{"formula": "B3 aluminum monophosphide", "case": "fluorine dopant on a phosphorus site, 1E20 defects/cm3 of charge +2, F relaxes away from the ideal site, phonon scattering by carriers not included", "xc": "HSE06 (partly with r2SCAN force constants) + T-matrix and Boltzmann transport", "remark": "the same calculation in r2SCAN missed its lab check on dopants that give free carriers", "κL (300 K, defect mass perturbation only) [W/m·K]": 97.6}
{"formula": "the aqueous cleavage of the Ge-O bond of Ge(OH)3-OGeH3 (a cluster model of GeO2) by OH⁻", "case": "3 further explicit waters, etchant at 1 mol/L, associative path", "xc": "ωB97M-V/SMD//B3LYP-D4", "remark": "this method missed its lab check", "gas-phase electronic contribution to ΔG‡ at 25 °C [kJ mol⁻¹]": 47.7, "ΔΔG‡_solv (continuum model, 25 °C) [kJ mol⁻¹]": -2.6, "contribution of the zero-point energy change to the free energy of activation at 25 °C [kJ mol⁻¹]": -5.6, "ΔH‡_thermal (25 °C, excl. ZPE) [kJ mol⁻¹]": -1.0, "entropic component of the activation free energy (−TΔS, 25 °C) [kJ mol⁻¹]": 0.8}
{"formula": "CCHCHCHC adsorbate on Ir(111)", "xc": "r2SCAN+rVV10//rev-vdW-DF2", "remark": "the same calculation in rev-vdW-DF2 missed its lab check", "energy of formation from CH4(g) and H2(g) [eV]": 4.77}
{"formula": "InHBr⁺ formation from gas-phase InH2Br (e⁻ + InH2Br → InHBr⁺ + H + 2e⁻)", "xc": "PBE0-D3(BJ)//ωB97X-D3(BJ)", "remark": "not checked against measurements", "thermochemical threshold at 0 K [eV]": 10.04}
{"formula": "rhombohedral IGZO", "sg": "R3m", "case": "fluorine dopant on an oxygen site, ordered approximation, O position with 1 Ga + 3 Zn in the first coordination shell, net defect charge +1", "xc": "HSE", "remark": "its small supercell probably lowers the symmetry", "F self-force constant along the softest principal axis [eV/Å²]": 3.4, "F self-force constant in the principal direction of intermediate stiffness [eV/Å²]": 6.0, "on-site force constant of F along the stiffest direction [eV/Å²]": 6.0}
{"formula": "organosilicate glass (SiCOH) with one methyl group to each Si (modelled as Si22C22O33H66)", "case": "reaction Si-CH3 + HCl → Si-Cl + CH4 of one molecule with one Si-CH3 bond, at one 1.85 Å bond picked for a low product, with the attacked Si bonded to 2 O and 2 C, and the leaving C to 3 H and 1 Si at angles of 110°, 111° and 112° to the bond, with the molecule beside it, before it reacts", "xc": "r2SCAN+rVV10", "remark": "the glass is a bond-switching model", "separation between the Si under attack and the departing C [Å]": 1.86, "Si···Cl separation of the attacked centre and the guest molecule's Cl [Å]": 3.94, "distance of the transferred hydrogen atom from the molecule's chlorine atom [Å]": 1.28, "distance between the leaving-group carbon and the transferring hydrogen [Å]": 2.82}
{"formula": "amorphous In-Ga-Zn oxide (In:Ga:Zn = 2:1:3)", "case": "In atom (bonded to 6 O at 2.09 to 2.36 Å), defect-free, quenched sample 1", "xc": "r²SCAN", "remark": "such values missed their lab check, which had only other elements; a learned potential made the glass; the sign means little, as η is near 1", "¹¹⁵In quadrupole coupling C_Q (eQV_zz/h) [MHz]": -177, "EFG tensor asymmetry": 0.91}
{"formula": "a-In-Ga-O (In:Ga = 2:1) containing an H_i defect", "case": "q = +1, hydroxyl, d(O–Ga) = 1.93, 2.34 Å, d(O–In) = 2.21 Å, d(H···O) = 1.82 Å to the next O", "xc": "r²SCAN", "remark": "a learned potential made the glass; this method's wavenumbers just missed their lab check", "harmonic O–H stretch wavenumber [cm^-1]": 3367, "interatomic distance of the O–H bond [Å]": 0.983, "Bader charge of H [e]": 0.61}
{"formula": "single H2 molecule on suspended graphene with a one-ring hexavacancy whose 6 edge carbons are substituted by nitrogen", "xc": "r2SCAN+rVV10", "remark": "r2SCAN+rVV10 missed its lab check on the few such cases measured; one such state, which may not be the lowest", "energy relative to the free gas (dissociated and chemisorbed) [eV]": -1.81}
{"formula": "Si–O bond-breaking reaction with two HF in aqueous etching of SiO2, modeled by the SiF3-OSi(OH)3 cluster", "case": "1 M pre-complexed etchant, +3 explicit H2O, associative route", "xc": "r2SCAN-D4/SMD//B3LYP-D4", "remark": "this method missed its lab check", "Gibbs free energy of association of the separated reactants into the reactant complex at 25 °C [kJ mol⁻¹]": 13.6, "Gibbs free energy of the first transition state (Si-F bond formation and H transfer) relative to the separated reactants at 25 °C [kJ mol⁻¹]": 24.4, "Gibbs energy change from the separated reactants to the first intermediate (adduct) at 25 °C [kJ mol⁻¹]": -6.7, "Gibbs free energy of TS2 (Si–F bond formation with H transfer) relative to the separated reactants at 25 °C [kJ mol⁻¹]": 27.3, "second-intermediate free energy referenced to the free reactants (adduct, 25 °C) [kJ mol⁻¹]": -3.4, "Gibbs free energy of TS3 (H transfer) relative to the separated reactants at 25 °C [kJ mol⁻¹]": 0.7}
{"formula": "a-InGaO (In:Ga = 1:2)", "case": "O atom (bonded to 2 Ga; to 1 In and 2 Ga without the defect; 3.16 Å from the defect) at an O vacancy holding two H (charge 0; as two H on metals; the missing O was bonded to 1 In and 2 Ga; nearest metals Ga at 1.9 Å, In at 2.4 Å, In at 3.1 Å, Ga at 3.3 Å and Ga at 3.4 Å)", "xc": "HSE06 on r2SCAN geometries", "remark": "such values missed their lab check; a learned potential made the glass; includes a lasting rearrangement of the glass", "¹⁷O NMR quadrupolar coupling parameter C_Q [MHz]": -4.76}
{"formula": "freestanding (111) film of cubic-phase CeO2 (fluorite, space group Fm-3m) with a thickness of 8 cation layers", "case": "pristine surface", "xc": "r2SCAN+rVV10", "remark": "not checked against measurements", "mean effective coordination number CN_eff for cation plane 1 from the top surface and its counterpart from the bottom surface": 7.0, "mean effective coordination number CN_eff for cation plane 2 from the top surface and its counterpart from the bottom surface": 8.0, "mean effective coordination number CN_eff for cation plane 3 from the top surface and its counterpart from the bottom surface": 8.0, "mean effective coordination number CN_eff for cation plane 4 from the top surface and its counterpart from the bottom surface": 8.0}
{"formula": "c-diindium trioxide", "case": "oxygen interstitial, charge -1, spin 1/2, about C1 symmetry, nucleus: In with 6 O at 2.14 to 2.23 Å, 3.64 Å from the atom with the most spin", "xc": "HSE", "remark": "this charge is never the stable one", "NQCC of ¹¹⁵In [MHz]": 149, "asymmetry parameter of the electric-field-gradient (EFG) tensor": 0.65, "atomic spin population (Voronoi partitioning) [electrons]": -0.001, "l = 0 projected spin population in the atom's PAW sphere [electrons]": -0.002, "p-orbital spin population in the atom's PAW sphere [electrons]": -0.001, "d-orbital spin population in the atom's PAW sphere [electrons]": 0.001}
{"formula": "amorphous In-Ga-Zn-O (In:Ga:Zn = 1:1:4)", "case": "O atom (of those within 4 Å) whose 1s level changes most at interstitial H (charge -1)", "xc": "LAK ΔSCF on r2SCAN geometries", "remark": "not checked against measurements; a learned potential made the glass; some sites include a lasting rearrangement of the glass; most sites probably have a lower form", "O 1s XPS BE shift variability between sites (1 SD, n = 16) [eV]": 0.56}
{"formula": "Sr-site-substituted SrTiO3 in the perovskite structure (4 Ca per 8 f.u.)", "case": "one special quasirandom structure, (001) film biaxially strained by +3%, Pm phase, pseudocubic a ≤ b", "xc": "GGA-PBEsol", "remark": "not checked against measurements; the perovskite cell's tilts and polarity may come from its cation order; for one orientation of the dopants; the cell is polar, so this may be a frozen ferroelectric's response; omits the quantum motion that keeps real SrTiO3 non-polar; includes local shifts around the defects", "ionic polarization calculated from formal charges [μC/cm²]": 42.0}
{"formula": "the transition state of the gas-phase reaction Ru(C2H5)Cp(CO)2 + cyclo[OSiH2OSiH2] → Ru(OSiH2OSiH2CH2CH3)Cp(CO)2", "case": "singlet path; second reactant: a molecular model of a siloxane ring of two Si; surface modeled: silica", "xc": "ωB97X-D3(BJ)", "magnitude of the imaginary vibrational frequency [cm^-1]": 183, "sum of Hirshfeld charges on the atoms of the first reactant [e]": 0.52}
{"formula": "gaseous Mn(allyl)2⁻", "case": "quintet, anion of: bis(allyl)manganese", "xc": "r2SCAN-D4//ωB97X-D3(BJ)", "remark": "a ground state's spin is unsure", "electronic energy at spin multiplicity 7 referenced to multiplicity 5 [eV]": 0.33}
{"formula": "single Cu atom adsorbed on Ta(100)", "xc": "transition-state theory on RPBE with r2SCAN+rVV10's prefactor", "remark": "the same calculation in r2SCAN+rVV10 missed its lab check on barriers", "surface-diffusion hop rate per path, lowest-barrier direction, 25 °C [s⁻¹]": 2700, "surface-diffusion hop rate per path, lowest-barrier direction, 100 °C [s⁻¹]": 180000, "surface-diffusion hop rate per path, lowest-barrier direction, 250 °C [s⁻¹]": 2.1e+07, "surface-diffusion hop rate per path, lowest-barrier direction, 400 °C [s⁻¹]": 2.9e+08}
{"formula": "reaction Ti(C6H6)2(g) + Al(C2H5)3(g) → TiAl(s) + 3/2 C6H6(g) + 9/2 C2H4(g)", "xc": "ωB97M(2) with measured sublimation enthalpies and rev-vdW-DF2's formation energy of the solid", "remark": "the same calculation in ωB97M-V missed its lab check", "ΔHr at 298 K [eV]": 2.06}
{"formula": "aqueous cleavage of the Si-O bond of SiF-O at a corner of the cube Si8O12, whose other corners bear H (a cluster model of SiO2) by H3PO4", "case": "3 additional explicit H₂O, etchant at 1 mol L⁻¹, associative reaction path", "xc": "ωB97M-V/SMD//B3LYP-D4", "remark": "this method missed its lab check", "Gibbs free energy of association of the separated reactants into the reactant complex at 25 °C [kJ mol⁻¹]": 24.7, "ΔG_TS1 relative to the sum of the isolated reactants (Si–O bond making, T = 25 °C) [kJ mol⁻¹]": 54.7, "Gibbs free energy change for forming the intermediate adduct from the separated reactants at 25 °C [kJ mol⁻¹]": 24.6, "G_rel of transition state 2 (H transfer and Si–O bond rupture, 25 °C, zero at the isolated reactants) [kJ mol⁻¹]": 77.7, "product-complex free energy at 25 °C, referenced to the free reactants [kJ mol⁻¹]": 23.1}
{"formula": "AlN(0001) surface with three quarters of its outermost Al atoms capped by NH2 and the remainder by NH3", "case": "etch step *Al + *NH2 + HCl(g) → *Al-Cl + NH3(g) (HCl turning NH2 into NH3), 1.00 nm² surface cell", "xc": "rev-vdW-DF2//r2SCAN+rVV10", "remark": "not checked against measurements; a higher saddle may lie on the way; a lower path may exist; the polar slab has an unscreened field; the saddle covers only a later part of the step; the saddle may be that of another motion", "activation energy relative to the start of the reaction path [eV]": 1.19, "transition state energy ETS referenced to the free reactants [eV]": 0.32}
{"formula": "rutile titanium(IV) oxide", "case": "aluminum dopant on a titanium site, charge +1, spin 1, about Cs symmetry, nucleus: Ti with 6 O at 1.83 to 2.15 Å, 2.15 Å from the atom with the most spin", "xc": "HSE", "p-orbital spin population in the atom's PAW sphere [electrons]": -0.005, "d-orbital spin population in the atom's PAW sphere [electrons]": -0.029}
{"formula": "interstitial O2 molecule in 2:1:1 amorphous In-Ga-Zn oxide (ratio In:Ga:Zn)", "case": "void-adjacent site whose q = 0 configuration is triplet O2 with neither O metal-bound", "xc": "r²SCAN", "remark": "a learned potential made the glass; not checked against measurements, and a related check on crystals missed; one site in one model; in a larger cell the conduction band may take its electrons", "U_eff [eV]": 0.53}
{"formula": "gas-phase reaction AsH2(NEt2) → AsH + HNEt2", "xc": "CCSD(T)//PBE0-D3(BJ)", "remark": "not checked against measurements; the products need a change of spin", "enthalpy of activation, ΔH‡, at T = 298 K for one step [kJ mol⁻¹]": 167.1}